[phonons at Γ and the response to a field (r2SCAN)] Li2HfTiRhIrGeSi [R3m], temperature: 900, bands: hse06, carriers: holes, doping: 19: relative permittivity εr (static, AMSET input) = 28.3, effective polar-optical-phonon (POP) energy = 31 meV
[phonons at Γ and the response to a field (r2SCAN+rVV10)] Al₃K₂NaSn₁₅ [No. 1], temperature: 900, bands: hse06, carriers: holes, doping: 19: relative permittivity εr (static, AMSET input) = 18.9, effective polar-optical-phonon (POP) energy = 7 meV
[phonons at Γ and the response to a field (r2SCAN)] AuCuSiTe₄Zn [No. 82], temperature: 600, bands: hse06, carriers: holes, doping: 19: relative permittivity εr (static, AMSET input) = 15.1, effective polar-optical-phonon (POP) energy = 15 meV
[phonons at Γ and the response to a field (r2SCAN)] As₅Rh₇Se₁₁ [No. 146], temperature: 600, bands: hse06, carriers: electrons, doping: 19: relative permittivity εr (static, AMSET input) = 21.6, effective polar-optical-phonon (POP) energy = 27 meV
[phonons at Γ and the response to a field (r2SCAN+rVV10)] SbAsTe3 [C2/m], temperature: 600, bands: hse06, carriers: electrons, doping: 19: relative permittivity εr (static, AMSET input) = 99.8, effective polar-optical-phonon (POP) energy = 15 meV
[phonons at Γ and the response to a field (r2SCAN+rVV10)] Cu₂Ga₂SeTe₃ [No. 5]: relative permittivity εr (static, AMSET input) = 13.1, effective polar-optical-phonon (POP) energy = 26 meV
[phonons at Γ and the response to a field (r2SCAN+rVV10)] Ag₃TaTe₄ [No. 215], temperature: 300, bands: hse06, carriers: holes, doping: 19: relative permittivity εr (static, AMSET input) = 7.2, effective polar-optical-phonon (POP) energy = 13 meV
[phonons at Γ and the response to a field (r2SCAN+rVV10)] CsSbZn [No. 194], temperature: 600, bands: hse06, carriers: holes, doping: 19: relative permittivity εr (static, AMSET input) = 12.6, effective polar-optical-phonon (POP) energy = 13 meV
[phonons at Γ and the response to a field (r2SCAN)] PbPtZr [No. 216], temperature: 900, bands: hse06, carriers: holes, doping: 19: relative permittivity εr (static, AMSET input) = 22.3, effective polar-optical-phonon (POP) energy = 22 meV
[phonons at Γ and the response to a field (r2SCAN+U+rVV10)] Hg₂Ni₃O₈ [No. 12], temperature: 600, bands: hse06, carriers: holes, doping: 19: relative permittivity εr (static, AMSET input) = 15.6, effective polar-optical-phonon (POP) energy = 34 meV
[phonons at Γ and the response to a field (r2SCAN+rVV10)] CsScSe₂ [No. 166], temperature: 300, bands: hse06, carriers: electrons, doping: 19: relative permittivity εr (static, AMSET input) = 13.7, effective polar-optical-phonon (POP) energy = 27 meV
[phonons at Γ and the response to a field (r2SCAN+rVV10)] AlCdSbTe [No. 160]: relative permittivity εr (static, AMSET input) = 11.2, effective polar-optical-phonon (POP) energy = 23 meV
[phonons at Γ and the response to a field (r2SCAN)] Au₂GaInTe₄ [No. 23], temperature: 600, bands: hse06, carriers: electrons, doping: 19: relative permittivity εr (static, AMSET input) = 10.6, effective polar-optical-phonon (POP) energy = 19 meV
[phonons at Γ and the response to a field (r2SCAN+rVV10)] AgInTe₂ (silver indium telluride) [No. 122], temperature: 600, bands: hse06, carriers: electrons, doping: 19: relative permittivity εr (static, AMSET input) = 12.1, effective polar-optical-phonon (POP) energy = 20 meV
[phonons at Γ and the response to a field (r2SCAN)] AgGaTe₄Zn₂ [No. 121], temperature: 600, bands: hse06, carriers: holes, doping: 19: relative permittivity εr (static, AMSET input) = 11.3, effective polar-optical-phonon (POP) energy = 24 meV
[phonons at Γ and the response to a field (r2SCAN)] Ga₁₂K₄P₁₀Zn [No. 217], temperature: 900, bands: hse06, carriers: electrons, doping: 19: relative permittivity εr (static, AMSET input) = 14.8, effective polar-optical-phonon (POP) energy = 27 meV